Simulation summary

We ran r2SCAN on monoclinic LiFeS2 (Cm) and found that its theoretical E_g is 0.98 eV. We ran HSE06 with spin-orbit coupling on orthorhombic cesium tin bromide (Pnma) and found that its theoretical E_g is 0.79 eV.